GaP | GW (G0W0 from LDA) | calculated band gap 2.33 eV [lab value: band gap = 2.35 eV (zincblende, 0 K)]